Computed values

## Ni1 Pt7 (space group Fm-3m), -3% uniaxial strain along [111], other dimensions held
DFT-HSE06 results
calculated band gap: 0.00 eV

## Co3 Ni4 W1 (space group I4/mmm)
DFT-PBEsol results
formation energy: -0.01 eV/atom

## TiAlS3 (space group Pnma)
DFT-r2SCAN results
net magnetic moment: 0.20 μB/atom

## GaAl2BN4 (space group P2/m)
SCAN results
mean electron effective mass: 0.41 m_e